{"formula": "Ag2Au3Zn3", "sg": "Immm", "case": "(114) surface", "xc": "DFT (r2SCAN)", "work function [eV]": 4.7}
{"formula": "MoWNb", "sg": "Fmm2", "case": "(0 1 0)-oriented surface", "xc": "DFT (r2SCAN)", "work function [eV]": 4.6}
{"formula": "In₂Ni₂La", "sg": "C2/m", "case": "(0 1 0)-oriented surface, nonmagnetic calculation", "xc": "DFT (r2SCAN)", "work function [eV]": 3.9}
{"formula": "AlRbP", "sg": "P6₃/mmc", "case": "(0001)-oriented surface", "xc": "DFT (r2SCAN)", "work function [eV]": 2.6}
{"formula": "CrMgB₄", "sg": "Pbam", "case": "(1 0 1)-oriented surface", "xc": "DFT-PBEsol", "work function [eV]": 4.2}
{"formula": "Cu2Sn", "sg": "P63/mmc", "case": "(0001) surface", "xc": "r2SCAN+rVV10", "work function [eV]": 4.3}
{"formula": "Cu₄Pd", "sg": "P4₂/m", "case": "(1 2 2)-oriented surface", "xc": "DFT (r2SCAN)", "work function [eV]": 4.8}
{"formula": "Mo₂Nb₇", "sg": "Immm", "case": "(1 0 1)-oriented surface", "xc": "DFT (r2SCAN)", "work function [eV]": 3.7}
{"formula": "BaCuSn2", "sg": "Cmcm", "case": "(150) surface", "xc": "DFT (LDA)", "work function [eV]": 3.7}
{"formula": "Sc4Os7Ge6", "sg": "Im-3m", "case": "(211) surface", "xc": "DFT (r2SCAN)", "work function [eV]": 4.2}
{"formula": "Nb₅ZrC₄", "sg": "C2/m", "case": "(0 0 1)-oriented surface", "xc": "DFT (r2SCAN)", "work function [eV]": 3.2}
{"formula": "Ga₈Rh₃Ho₃", "sg": "Immm", "case": "(0 0 1)-oriented surface", "xc": "DFT (r2SCAN)", "work function [eV]": 4.0}